Task: estimate the r2SCAN+U result for SrNiO3 in P6322.
Answer: formation energy -1.80 eV per atom